Calculated properties

Compound & Case & Method & Remark & Result \\
\hline
bare Ru(0001) surface & ordered monolayer of the thiol C4H10S (R-SH → RS* + ½ H2, R = butyl), packing density 5.29 molecules/nm², 1 per supercell & r2SCAN+rVV10 on rev-vdW-DF2 geometries & this kind of calculation missed its lab check; such changes were mostly too negative & coating-induced work function change -2.47 eV \\
amorphous InGaZnO4 (cooled at 3 K/ps) & O atom (bonded to 2 In and 1 Ga; 2.97 Å from the defect) at interstitial H (charge -1; as a hydroxyl; nearest metals In at 2.3 Å, Ga at 2.5 Å, In at 2.5 Å, Ga at 2.8 Å and Zn at 3.0 Å) & HSE06 on r2SCAN geometries & such values missed their lab check; a learned potential made the glass; metals trap two of the electrons, and in HSE06 such forms are almost never as stable as charge +1 & ¹⁷O quadrupolar coupling constant C_Q 5.14 MHz \\
Zn diffusion along the Σ7 (321)[-111] symmetric tilt grain boundary in fcc Al & - & RPBE & the same calculation in r2SCAN missed its lab check & ΔE for moving the solute from its most stable bulk Al site to the segregation site (negative = downhill) -0.18 eV \\
clean Ir(111) surface & surface Ir atom (bonded to 9 Ir, and to C of the adsorbate; 0.1 Å above the adsorbate-free surface's top heavy atom; one of 2 alike) beside intact adsorbed benzene, adsorption density 0.98 nm⁻² & r2SCAN ΔSCF on r2SCAN+rVV10 geometries & its lab check passed, but had no case like this & Ir 4f7/2 BE (vs. E_F, one-point calibration to experiment) 60.41 eV; Ir 4f7/2 binding energy shift relative to the substrate peak -0.40 eV; Ir 4f7/2 core-level shift excluding final-state screening, relative to the same line of the substrate -0.50 eV; screening component of the substrate-referenced iridium 4f7/2 binding-energy shift 0.10 eV \\
alpha-quartz SiO2 & complex formed by a F-for-O substitution and a vacancy on the Si sublattice, charge -2, spin 1/2, about C1 symmetry, nucleus: O with 1 Si at 1.60 Å, with the most spin & HSE06 & HSE06, which gave the structure, may spread the hole too far & ¹⁷O HFC principal value A_ii (lowest in magnitude) 24.7 MHz; intermediate-magnitude principal value of the ¹⁷O hyperfine tensor 27.3 MHz; largest-magnitude principal value of the ¹⁷O hyperfine tensor -272 MHz; A_iso^core(¹⁷O) 83.7 MHz \\
parallel bilayer WSe2 on the sliding pathway with initial state AbA BcB and final state AbA CaC & ε_xx = ε_yy = -2%, atomic planes listed from the bottom, A/B/C for anions and a/b/c for cations & LDA & not checked against measurements & shear domain-wall energy per unit length in the FK model 1.090 eV/nm; tensile DW energy (FK model) 1.691 eV/nm; domain wall width w_tensile (FK model) 6.61 nm \\
Pt-site Co in free-standing 1T-PtS2 single layer & - & HSE06 & a hybrid suits the metal reservoir poorly; not checked against measurements & formation energy when neutral (from hcp Co and fcc Pt) 0.96 eV \\
amorphous Ga-Zn oxide (Ga:Zn = 1:2) & Ga atom (with a share of the trapped electrons; neighbours O at 1.88, 1.89 and 1.90 Å; nearest metal Ga at 2.56 Å; 1.6 Å from the defect) at an O vacancy (charge 0; the missing O was bonded to 2 Ga and 1 Zn; nearest metals Ga at 1.6 Å, Ga at 1.6 Å, Zn at 2.9 Å, Zn at 3.4 Å and Zn at 3.4 Å) & r2SCAN & a learned potential made the glass; includes a lasting rearrangement of the glass & gain ΔN_s in sphere-integrated s-state occupation, referenced to the same atom in the defect-free system 0.09 \\